## Cu2InGaO4 (space group No. 12), at 5 gigapascals
PBEsol results
lowest zone-center optical phonon frequency (negative if imaginary): 96.53 cm-1